| compound | space group | theory | clamped-ion permittivity ε∞ computed with the r2SCAN functional |
|---|---|---|---|
| In3GaP4 | P-43m | r2SCAN | 9.74 |